crystal & case & method & remark & result \\
\hline
hydroxylated wurtzite ZnO(0001), with 5.6 bridging OH per nm² & etch step *Zn + *OH + HF(g) + HF(g) → *Zn-F + HF(g) + H2O(g) (HF turning OH into H2O, with a second HF as the proton's relay), 1.08 nm² cell & r2SCAN+rVV10 & the polar slab has an unscreened field & zero-point energy correction to the reaction energy from separated reactants to separated products 0.03 eV \\
Si0.5Ge0.5(100)-(2×1) slab with every dimer atom bonded to a single Cl & etch step (*Si)2SiCl2 + Cl(g) → (*Si)SiCl3 + *Si• (Cl• breaking the Si-Si back bond; once the site has reacted with 1 Cl2), initial-state d(Si–Cl) = 2.04, 2.06 Å, d(Si–Si) = 2.33, 2.34 Å, 1.22 nm² surface cell & r2SCAN+rVV10 & includes the strain of a crowded layer; one random arrangement of the alloy; the path was followed in a higher electronic state; without the halogen atom's spin-orbit coupling & ZPVE correction to ΔE_rxn (product relative to separated reactants) 0.03 eV \\
amorphous Si4O5N2 network & reaction Si-N + HBr → Si-Br + H-N of one molecule with one Si-N bond, one site selected as typical, initial bond length 1.73 Å, attacked Si linked to 3 O and 1 N, leaving-group N to 3 Si at 111° and 117° to the bond being broken & r2SCAN+rVV10 & a learned potential made the glass; the attacked bond doesn't fully break & reaction-energy zero-point correction ΔZPE (free gas and pristine glass as reference) 0.16 eV \\
amorphous Hf2Si2O5N2 network & reaction Si-N + HBr → Si-Br + H-N of one molecule with one Si-N bond, at one 1.75 Å bond picked for a low transition state and as typical, with the attacked Si bonded to 2 O and 2 N, and the leaving N to 3 Si at angles of 110° and 120° to the bond & r2SCAN+rVV10 & a learned potential made the glass; other bonds change too; the attacked bond doesn't fully break & reaction-energy zero-point correction ΔZPE (free gas and pristine glass as reference) 0.17 eV \\
Ge(100)-(2×1), with one I on each dimer atom & etch step F2(g) → F (on a further I) + F (on a further I), with none of the surface's bonds parted, and I-I formed (the first reaction of F2 near the Ge-Ge dimer bond of (*Ge)2(*GeI)GeI), 1.28 nm² cell & r2SCAN+rVV10 & - & ZPE correction to ΔE_rxn (product relative to separated reactants) 0.01 eV \\
bare GaN(10-10) & reaction Si2Cl6 → SiCl3* + SiCl3* (dissociative adsorption; SiCl3 = trichlorosilyl), periodic cell with a 0.99 nm² cross section & r2SCAN+rVV10 & - & ZPVE correction to the reaction energy from separated reactants to the product 0.03 eV \\
pristine (001) facet of anatase TiO2 & etch step HCl(g) → Cl (on 1 Ti) + H (on 1 O), with the surface's Ti-O parted (HCl splitting its H-Cl bond, starting over Ti and O), lateral cell area of 1.28 nm² & r2SCAN+rVV10 & the surface is metastable, as it has a lower form & ZPVE correction to ΔE_rxn (product relative to separated reactants) 0.13 eV \\
Si(100)-(2×1), with one OH and one H on each dimer, and every OH on the same side of the row & reaction O-H* + O-Ti(NMe2)3* → (O)2Ti(NMe2)2* + HNMe2 (later ligand exchange; following O-H* + Ti(NMe2)4 → O-Ti(NMe2)3* + HNMe2; the grafted Ti is bonded to one O of the surface), 1.18 nm² cell & r2SCAN+rVV10 & may be largely strain & ΔZPE of the reaction to the separated products 0.03 eV \\
amorphous In2O3 & reaction In-O + HCl → In-Cl + H-O of one molecule with one In-O bond, at one 2.27 Å bond picked as typical, with the attacked In bonded to 5 O, and the leaving O to 4 In at angles of 89°, 92° and 115° to the bond & r2SCAN+rVV10 & a learned potential made the glass; other bonds change too; the molecule falls apart with no barrier & reaction-energy zero-point correction ΔZPE (free gas and pristine glass as reference) 0.18 eV \\
GaAs (001) (clean, c(4x4) beta reconstruction) & reaction SbH3(g) → SbH2* + H* (dissociative adsorption) at the two atoms of one dimer (bare As and bare As), mid-block dimer, 1.28 nm² periodic cell & r2SCAN+rVV10 & other bonds change too & ZPE(product) − ZPE(separated reactants) 0.05 eV \\
F/NH-terminated β-Si3N4(0001) (6.0 F/nm², 6.0 NH/nm²) & etch step (*N)2SiF2 + HCl(g) → (*N)SiClF2 + *NH (HCl breaking the Si-N back bond; once the site has reacted with 1 HF; the site also has a dative bond to *NH2), periodic slab with a lateral area of 1.50 nm² & r2SCAN+rVV10 & other bonds change too & ZPE correction to ΔE_rxn (product relative to separated reactants) 0.11 eV \\